DFT results

Task: estimate the HSE06 result for Ti substituting for V in MnVO4 (Cmmm) (12.5% Ti).
Answer: total magnetic moment per cell 31 μ_B and maximum site-projected spin moment 2.648 μ_B

Q: What does PBE give for neutral W<sub>Hf</sub> in HfWN<sub>2</sub> (P-6m2) (36-atom cell)?
A: The mean radial displacement of the defect's first coordination shell (positive outward) is -0.045 angstrom and the maximum change in position of a host atom is 0.052 angstrom.

Task: estimate the vdW-DF-cx result for the (100) Pd<sub>4</sub>S surface (P-42<sub>1</sub>c) (7.8 Å film).
Answer: near-Fermi-level density of states (DOS, window half-width ≈ 0.2 eV) 0.729 states/eV per atom

Q: What does PBEsol give for N<sub>S</sub> (next to 5 Zr) in HfZr<sub>3</sub>Si<sub>4</sub>S<sub>4</sub> (I4mm) (1 in 8) (remark: doubtful)?
A: The energy of substitution is 1.79 eV.

Task: estimate the SevenNet-0 (machine-learned potential) result for the (10-10) surface of PdTe2 (P-3m1) (10.5 Å film).
Answer: surface energy 0.15 J/m2

Q: What does PBEsol give for N<sub>C</sub> (next to 1 Si and 3 Ta) in TaSiC<sub>2</sub> (P3m1) (1 in 16)?
A: The energy of substitution is -2.06 eV.

Task: estimate the AM05 result for the (10-10) MnFeTe<sub>2</sub> surface (P-3m1) (3.5 Å film).
Answer: near-Fermi-level density of states (DOS, window half-width ≈ 0.2 eV) 1.182 states/eV per atom, spin polarization P close to the Fermi level -49.03 % and maximum site-projected spin moment 3.783 μ_B

Task: estimate the PBEsol result for Sc<sub>3</sub>InAl<sub>2</sub>N<sub>6</sub> (C2/m).
Answer: volume 10.5 Å³ per atom

Q: What does PET-OMat-S (machine-learned potential) give for Sn<sub>Sb</sub> (next to 1 Al and 3 B) in AlBSb<sub>2</sub> (P3m1) (1 in 18)?
A: The energy of substitution is 0.03 eV.

Q: What does PBE give for the (11-20) surface of In2AlSb3 (P3m1) (6.8 Å film) (remark: doubtful: it includes the strain energy of another functional's geometry)?
A: The surface energy is 0.43 J/m2.

Task: estimate the HSEsol result for a sheet of BiSbTe3.
Answer: calculated maximum bandgap in the neighbourhood of the Fermi energy 1.172 eV and calculated highest occupied to lowest unoccupied eigenvalue gap 1.172 eV

Task: estimate the r2SCAN result for the (10-10) ZrVC<sub>2</sub> surface (R-3m) (5.4 Å film).
Answer: near-Fermi-level density of states (DOS, window half-width ≈ 0.2 eV) 0.440 states/eV per atom

Q: What does MACE-MPA-0 (machine-learned potential) give for Au substituting for Cu in TiCuAl4 (I4/mmm) (1 in 4)?
A: The energy of substitution is -0.39 eV.

Q: What does LAK give for the (11-20) MgCd<sub>4</sub>Se<sub>3</sub>Te<sub>2</sub> surface (R3m) (8.8 Å film)?
A: The electron affinity is 3.74 eV.

Task: estimate the PBEsol result for the (11-20) surface of trigonal BaSi2 (P-3m1) (4.0 Å film).
Answer: workfunction 3.35 eV

Task: estimate the PBEsol result for neutral Vac<sub>As</sub> in In<sub>3</sub>AsSb<sub>2</sub> (P3m1) (24-atom cell, from the pure elements).
Answer: formation energy 1.97 eV

Task: estimate the PBE0@PBE result for the (11-20) surface of ZrSiC2 (P3m1) (6.6 Å film).
Answer: electron affinity 3.04 eV

Task: estimate the rSCAN result for neutral Vac<sub>Ni</sub> in PtCuNi (F-43m) (24-atom cell, from the pure elements) (remark: doubtful: it includes the strain energy of another functional's geometry).
Answer: formation energy 0.58 eV

Task: estimate the PBEsol result for Br<sub>S</sub> (site 1 of 3) in SnGeS<sub>3</sub>Se (P1) (1 in 18).
Answer: calculated highest occupied to lowest unoccupied eigenvalue gap 0.132 eV

Task: estimate the PBE+D3 result for the (11-20) InAlO<sub>3</sub> surface (R3c) (5.2 Å film).
Answer: ionization energy 6.54 eV

Task: estimate the LAK result for InGaScAl<sub>3</sub>N<sub>6</sub> (Cm) (remark: doubtful: it includes the strain energy of another functional's geometry).
Answer: enthalpy of mixing ΔH<sub>mix</sub> from the Cm end members InGaAl<sub>4</sub>N<sub>6</sub> and InGaSc<sub>4</sub>N<sub>6</sub> 14.88 meV per atom

Q: What does PBEsol give for Sc substituting for Al in rhombohedral LaAlO3 (R-3c) (1 in 8)?
A: The unit cell dimension a is 5.406 angstrom, the c-axis lattice parameter is 13.14 angstrom, the average nearest-neighbor distance at the 6-coordinate dopant site is 2.031 angstrom and the change in average atomic volume is 2.788 %.

Q: What does PBEsol give for a sheet of Al<sub>4</sub>P<sub>3</sub>N?
A: The ionization energy is 5.30 eV.

Q: What does r2SCAN give for the (100) Ti<sub>2</sub>Mo<sub>2</sub>CN<sub>3</sub> surface (Imm2) (4.3 Å film) (remark: doubtful: it includes the strain energy of another functional's geometry)?
A: The surface energy is 2.88 J/m2.

Q: What does PET-MAD-S 1.6 (machine-learned potential) give for CsRbSnI<sub>6</sub> (F-43m)?
A: The polycrystalline shear modulus in the Voigt-Reuss-Hill approximation is 4.20 GPa, the aggregate Young's modulus Y (VRH) is 11.12 GPa, the ω<sub>max</sub>(Γ) of the simulation cell is 158.2 cm-1 and the Hill-averaged Poisson ratio is 0.322.

Task: estimate the WC result for GeSi<sub>2</sub>O<sub>6</sub> (C222).
Answer: calculated energy gap 4.67 eV

Task: estimate the LDA result for a sheet of Sn<sub>2</sub>SSe (Amm2) (4 layers) (remark: doubtful).
Answer: ionization energy 4.21 eV

Task: estimate the AM05 result for the (001) diamond cubic Si surface (Fd-3m) (20.5 Å film, hydrogen-capped).
Answer: calculated direct band gap 0.775 eV
When bulk Si (Fd-3m) is measured, the smallest direct gap is 3.37 eV (0 K, at Gamma point).

Q: What does BLYP give for the (11-20) ScAlO<sub>3</sub> surface (R3c) (10.1 Å film) (remark: doubtful: it includes the strain energy of another functional's geometry)?
A: The surface energy is 1.14 J/m2.

Task: estimate the PBEsol result for the (11-20) Si<sub>2</sub>CGe surface (P3m1) (3.4 Å film).
Answer: mean nearest-neighbor separation 1.990 angstrom, geometric slab thickness excluding atomic radii 2.891 angstrom and separation of the closest pair of atoms 1.760 angstrom

Task: estimate the PET-MAD-S 1.6 (machine-learned potential) result for GaBP<sub>2</sub> (P3m1).
Answer: ΔH<sub>f</sub> -0.23 eV per atom

Task: estimate the PBE+D3(BJ) result for neutral Se<sub>i</sub> in sudovikovite (PtSe<sub>2</sub>) (under +1.6% of biaxial strain in the (0001) plane, 27-atom cell, Pt-rich) (remark: doubtful).
Answer: formation energy 3.41 eV